DFT results

GaPSe₂S₂ (P222) by r2SCAN+rVV10 shifted to the HSE06 gap → RI (long-wavelength limit) 2.28, optical dielectric constant 5.18, index of refraction at 589 nm 2.39, long-wavelength birefringence 0.154, 589 nm birefringence 0.164, V-number 13
Pa₄VO₁₀ (R-3m) by r²SCAN → V-site V_zz -4.93 ×10²¹ V/m², V quadrupolar asymmetry parameter η_Q 0.09, V quadrupolar coupling magnitude 6.20 MHz, highest pure quadrupole resonance frequency of vanadium 1.33 MHz
LaSbO4 (P21/c) by r²SCAN → Sb quadrupolar coupling magnitude 48.2 MHz, highest pure quadrupole resonance frequency of antimony 13.1 MHz
MgGa₂H₂F₆ (P-3m1) by r2SCAN + spin-orbit coupling → spin splitting ΔE_VB 0.00 meV, spin-splitting coefficient α_VB 0.00 eV Å, conduction-band spin splitting 0.00 meV, SOC-induced spin-splitting parameter α (conduction band) 0.00 eV Å
NiPd6Al (Cmmm) by r²SCAN → volume 14.4 Å^3/atom
Ba₄AuGa (P4/mmm) by r2SCAN+rVV10 → μ_Au 0.03 Bohr magnetons, μ_Ga 0.18 Bohr magnetons
Sc₃WO₇ (C222₁) by r2SCAN+U → magnitude of the W spin magnetic moment with spin-orbit coupling 0.39 Bohr magnetons
Sr₂LaF₇ (R3m) by HSE06 → calculated minimum direct band gap 7.95 eV, calculated SOC-corrected band gap 7.83 eV
Mg₂Pd₃Au (Cmmm) by r²SCAN → Pd-4d N(E_F) per eV per Pd atom 0.14, Au-5d N(E_F) per eV per Au atom 0.079
TlCd(NO₂)₃ (R3) by r²SCAN → pressure coefficient of the band gap dE_g/dP -50.5 meV/GPa, calculated bandgap volume deformation potential α_V 1.86 eV, calculated direct-gap volume deformation potential a_V 1.92 eV, bulk modulus 36.7 GPa
Pd₉Cu₂Bi (P4/mmm) by r²SCAN → bare plasma frequency ω_pl 3.09 eV, v_F,rms 2.58 ×10⁵ m/s, resistivity–mean free path product (ρλ) 16.8 ×10⁻¹⁶ Ω m², minimum plasma energy ħω_p 2.79 eV, maximum plasma energy ħω_p 3.23 eV, resistivity–mean free path product along the best axis 15.7 ×10⁻¹⁶ Ω m²
In₃SbSe₂ (I4/mmm) by r2SCAN+rVV10 → C11 93.8 GPa, C12 51.1 GPa, C13 29.5 GPa, C33 133 GPa, C44 21.9 GPa, C66 39.7 GPa
PdPtZnAl (F-43m) by r²SCAN → average Bader volume per Pd atom 17.9 Å3, average Bader volume per Pt atom 22.5 Å3, average Bader volume per Zn atom 10.4 Å3, average Bader volume per Al atom 5.7 Å3
Ba4AlSbO8 (Cmmm) by HSE06 → calculated minimum direct band gap 4.49 eV, calculated SOC-corrected band gap 4.43 eV, calculated direct gap E_g,dir with spin-orbit coupling included 4.49 eV
LaRu₂RhGa₄ (R-3m) by r²SCAN → bare plasma frequency ω_pl 3.87 eV, v_F,rms 3.67 ×10⁵ m/s, resistivity–mean free path product (ρλ) 13.6 ×10⁻¹⁶ Ω m², minimum plasma energy ħω_p 2.15 eV, maximum plasma energy ħω_p 4.49 eV, resistivity–mean free path product along the best axis 10.5 ×10⁻¹⁶ Ω m²
RbC₄N₅ (P2₁/c) by r2SCAN shifted to the HSE06 gap → 589 nm refractive index for polarization 17° off the c-axis 1.42, refractive index at 589 nm in a direction 30° from the a axis 1.86, refractive index n along [010] at λ = 589 nm 1.87
ScHf2Co2 (P4/mbm) by r²SCAN → total magnetic moment per atom 0.00 μ_B/atom
CsTlAg₂Cl₄ (I222) by r2SCAN+rVV10 shifted to the HSE06 gap → refractive index along the a axis at 589 nm 1.98, refractive index n along [010] at λ = 589 nm 1.96, refractive index for 589 nm light polarised parallel to the c-axis 1.92
SrMnGe₂S₆ (C2/c) by HSE06 → calculated minimum direct band gap 2.86 eV
BaCu₃Rh₄O₁₂ (Im-3) by r2SCAN+U → Ba-site V_zz 0.00 ×10²¹ V/m², Cu-site V_zz -8.21 ×10²¹ V/m², Cu quadrupolar asymmetry parameter η_Q 0.01, Cu quadrupolar coupling magnitude 43.7 MHz, highest pure quadrupole resonance frequency of copper 21.8 MHz, Rh-site V_zz 6.56 ×10²¹ V/m²
Cu4Mo5O17 (P-1) by r²SCAN → C45 5.0 GPa, C46 -4.2 GPa, C56 1.6 GPa
Bi₂MgZrO₆ (R3) by r²SCAN → conduction-band effective mass 0.67 m0
Li2HPO3·H2O (P21/c) by r2SCAN+rVV10 → C11 80.8 GPa, C12 36.7 GPa, C13 19.9 GPa, C22 97.9 GPa, C23 15.5 GPa, C33 38.6 GPa
Sc₈As₃SeS₄ (R-3m) by r²SCAN → reflectivity for light of wavelength 450 nm 25 %, reflectivity for light of wavelength 550 nm 24 %, reflectivity for light of wavelength 633 nm 21 %, reflectivity for light of wavelength 650 nm 20 %
Yb₂Si₅N₈ (Cc) by r²SCAN → NN Si–N separation 1.67 Å, NN Yb–N separation 2.32 Å
Rb₂Pu₃S₆ (C2/m) by r2SCAN+rVV10 → total spin magnetization with SOC 13.56 μB per formula unit
Cs₂MoBr₅Cl (Fmm2) by r2SCAN+U+rVV10 → average Bader volume per Cs atom 36.3 Å3, average Bader volume per Mo atom 13.5 Å3, average Bader volume per Br atom 35.9 Å3, average Bader volume per Cl atom 31.8 Å3
BaCaBiH (P4/nmm) by r2SCAN+rVV10 → average net Bader charge per Ba atom 1.38 e, average net Bader charge per Ca atom 1.31 e, average net Bader charge per Bi atom -1.95 e, average net Bader charge per H atom -0.73 e
Tl₂Mn₂AsS₆ (C2/m) by r²SCAN → enthalpy of formation -0.55 eV per atom
RuRh₉Pt₂ (P4/mmm) by r²SCAN → Re(ε) at 633 nm -35, imaginary part of the dielectric function at 633 nm 32
LaPtCu₄ (F-43m) by r²SCAN → reflectance trough wavelength 560 nm, dip reflectance 41 %
ordered AmZr₀.₅Ti₀.₅O₃ (I4/m) by HSE06 → calculated bandgap 0.59 eV